Computed values

At the DFT (r2SCAN) level, cleavage along a (111) plane doped with P at Al sites in aluminum in Fm-3m, cubic (3.63 P per nm² or 1 per 4 primitive cells of the plane, neutral cell, cut between atomic planes 2.30 Å apart) (remark: not checked against measurements) shows a change in unrelaxed cleavage energy per P atom with respect to the pristine crystal of -0.35 eV, an ideal cleavage strength (rigid separation) of 11.7 GPa and a relative change in maximum cleavage stress compared with the pristine crystal of -13.8 %.